First-principles data

Task: estimate the r2SCAN result for MgNi4Al8 in I4/mmm.
Answer: Bader partial charge averaged over Mg sites 1.64 e, Bader partial charge averaged over Ni sites -2.50 e and Bader partial charge averaged over Al sites 1.04 e

Task: estimate the r2SCAN result for CaTi2Pd9 intermetallic in P4/mmm.
Answer: Bader partial charge averaged over Ca sites 1.31 e, Bader partial charge averaged over Ti sites 1.59 e and Bader partial charge averaged over Pd sites -0.50 e

Q: What does r2SCAN give for GaPO2S2 in P1?
A: The Bader partial charge averaged over Ga sites is 1.68 e, the Bader partial charge averaged over P sites is 2.87 e, the Bader partial charge averaged over O sites is -1.47 e and the Bader partial charge averaged over S sites is -0.80 e.

Task: estimate the r2SCAN result for YRu2Sb2 (yttrium ruthenium antimonide) in I4/mmm.
Answer: Bader partial charge averaged over Y sites 1.75 e, Bader partial charge averaged over Ru sites -0.68 e and Bader partial charge averaged over Sb sites -0.19 e

Task: estimate the r²SCAN+U+rVV10 result for Na2CuMnBr6 (sodium copper manganese bromide) in P1.
Answer: Bader partial charge averaged over Na sites 0.87 e, Bader partial charge averaged over Cu sites 0.84 e, Bader partial charge averaged over Mn sites 1.35 e and Bader partial charge averaged over Br sites -0.66 e

Q: What does r2SCAN give for MgRhCu2 in I-4m2?
A: The Bader partial charge averaged over Mg sites is 1.59 e, the Bader partial charge averaged over Rh sites is -1.06 e and the Bader partial charge averaged over Cu sites is -0.26 e.

Task: estimate the r2SCAN result for Ag8MnSe6 (silver manganese selenide) in Pmn21.
Answer: Bader partial charge averaged over Ag sites 0.31 e, Bader partial charge averaged over Mn sites 1.08 e and Bader partial charge averaged over Se sites -0.59 e

Q: What does r2SCAN give for A15 V3Au?
A: The Bader partial charge averaged over V sites is 0.68 e and the Bader partial charge averaged over Au sites is -2.04 e.